Computed values

otherwise H-covered 4H-SiC(000-1) with bilayer steps, reaction SiH3CH3(g) → SiH2CH3* + H* (dissociative adsorption; SiH2CH3 goes to the C atom and H to the Si atom) at an atom of a step's edge and the lower terrace's nearest (bare Si and bare C), 2.62 nm² cell by r2SCAN+rVV10 (remark: the saddle may be that of another motion) → transition-state interatomic distance of the Si–C bond made in the reaction 3.47 Å, transition-state interatomic distance of the H–Si bond made in the reaction 1.75 Å, transition-state interatomic distance of the Si–H bond broken in the reaction 1.55 Å, lower-bound estimate of the transition structure's imaginary frequency 42 cm^-1